With HSE06 on r²SCAN geometries, we obtain for SnO₂ (P42/mnm) heavily doped with H to 1.1×10²¹ cm⁻³ (2.08% substitution of O) (neutral dopants in a periodic supercell, undoped r2SCAN lattice parameters, without SOC) (remark: this method missed its lab check; the Fermi level is uncertain) a Fermi level above the valence band edge of 3.983 eV and a rise of the absorption edge of 1.348 eV. Calculations on an Al–O defect pair (Al_Zn–Oᵢ) in InGaZnO₄ (IGZO) (P2/m, No. 10) (Ga and Zn ordered in rows, charge -1, on the O site with 2 Ga at 1.89 to 1.90 Å and 2 Zn at 1.99 to 2.34 Å, atom: O with 1 Al at 1.76 Å, 1 Ga at 1.79 Å and 1 Zn at 2.04 Å, part of the defect) with r²SCAN ΔSCF (remark: such values missed their lab check) yield a core-level O 1s binding-energy shift (relative to the mean over O's sites in the perfect crystal) of -1.75 eV, an initial-state part of the O 1s shift (relative to the mean over O's sites in the perfect crystal) of -2.18 eV and a final-state (screening) part of the O 1s shift (relative to the mean over O's sites in the perfect crystal) of 0.43 eV. With r²SCAN+rVV10, we obtain for Sb ad-cluster of 3 atoms on W(110) (lowest-energy structure lying parallel to the surface) a shortest Sb-Sb distance within the cluster of 3.12 Å, a shortest distance to a surface W atom of 2.69 Å, a net Bader charge on the cluster of -0.70 e, a net Hirshfeld spin moment on the cluster of 0.0 μB and an adhesion energy against the free cluster frozen in this shape (positive if bound) of 11.21 eV. With r²SCAN, we obtain for a La-on-Ti substitution (LaTi) in tetragonal BTO (P4mm, No. 99) (remark: the perfect host is probably unstable at 0 K) a distance from the La atom to its nearest neighbour, O (charge 0) of 2.22 Å, a displacement of the La atom from the lattice site (charge 0) of 0.09 Å, a distance from the La atom to its nearest neighbour, O (charge -1) of 2.23 Å and a displacement of the La atom from the lattice site (charge -1) of 0.06 Å. Calculations on an isolated pair of neutral He and Cr atoms (lowest electronic state found, the interaction energy over the bare nuclei's repulsion) with scalar-relativistic r²SCAN (remark: not checked against measurements) yield a screening function (0.25 Å apart) of 0.268, a screening function (0.3 Å apart) of 0.214, a screening function (0.35 Å apart) of 0.171, a screening function (0.4 Å apart) of 0.138, a screening function (0.45 Å apart) of 0.112 and a screening function (0.5 Å apart) of 0.0926. With PBE0-D3(BJ) on r²SCAN+rVV10 geometries, we obtain for one Kr atom in amorphous Si₂₈B₆P₄O₇₅ (BPSG, 3 B : 2 P : 14 Si) (deepest energy well in a single cell, centered 3.09 Å from the closest atom of the undisturbed matrix, with a closest contact of 3.23 Å between Kr and O) (remark: not checked against measurements; the glass is a bond-switching model) a solution energy (from the free gas, negative if bound) of -0.20 eV. With HSE, we obtain for a Sn-on-Sb substitution (SnSb) in cubic aluminum antimonide (remark: spin-orbit coupling matters here, and is left out; may be too deep; a lower state may be missing; not checked against measurements) a transition level above valence band (0/-1) of 0.22 eV and a transition level below conduction band (0/-1) of 1.54 eV. Calculations on an Au interstitial defect (Auᵢ) in 4H-silicon carbide (P6₃mc, No. 186) with HSE (remark: the guest may have taken a host atom's site) yield a distance from the Au atom to its nearest neighbour, C (charge +2) of 2.04 Å. Calculations on the etch step (*Si)2(*SiBr)SiBr + Br(g) → (*Si)(*SiBr)SiBr2 + *Si• (Br• breaking the Si-Si back bond) on (2×1) Si(100) with Br on every dimer atom, one each (A = 1.18 nm² per surface cell) with r²SCAN+rVV10 (remark: without the halogen atom's spin-orbit coupling) yield a zero-point correction to the adsorption energy before reaction of 0.01 eV. With transition-state theory on r²SCAN+rVV10, we obtain for the reaction Ru(dmbd)(CO)3 → Ru(dmbd)(CO)2* + CO* (Ru(dmbd)(CO)3 = tricarbonyl(2,3-dimethylbutadiene)ruthenium) at a full inhibitor layer of ethanol (bound by EtOH → C2H5O* + ½ H2; 5.7 per nm²) on bare Ru(0001) (1.57 nm² cell, gas at 10 Pa) (remark: not checked against measurements; from a constrained structure, not a true saddle; the inhibitors move aside, over an unknown barrier; the top may be a constrained point on the way into the layer; with estimated vibrations) a log10 of the net rate per site in s⁻¹, ignoring competing reactions (150 °C) of -11.7, a log10 of the net rate per site in s⁻¹, ignoring competing reactions (250 °C) of -10.0 and a log10 of the net rate per site in s⁻¹, ignoring competing reactions (350 °C) of -8.7. Calculations on Al (Fm-3m) (in tension along [100], other stresses relaxed) with r²SCAN (remark: past the first instability in r2SCAN) yield a transverse strain (perpendicular to the load and to [010], at 35% tensile strain) of -4.4 % and a transverse strain (perpendicular to the load and to [010], at 37.5% tensile strain) of -4.5 %. With transition-state theory on rev-vdW-DF2//r²SCAN+rVV10, we obtain for the reaction C8H17S* + H* → OctSH at a full inhibitor layer of 1-octanethiol (bound by OctSH + OH* → C8H17S* + H2O; 4.5 per nm²) on amorphous Al₂O₃ with 7.2 OH/nm² (slab cell with a surface area of 1.11 nm²) (remark: r2SCAN+rVV10 missed its lab check on layers' densities and losses; one patch of a glass that a learned potential made; the loss may only thin the layer; the saddle may be that of another motion; the slab has a lower form) a log10 of the net rate per site in s⁻¹, ignoring competing reactions (150 °C) of -0.1, a log10 of the net rate per site in s⁻¹, ignoring competing reactions (250 °C) of 2.6, a log10 of the net rate per site in s⁻¹, ignoring competing reactions (350 °C) of 4.3 and a log10 of the net rate per site in s⁻¹, ignoring competing reactions (450 °C) of 5.6.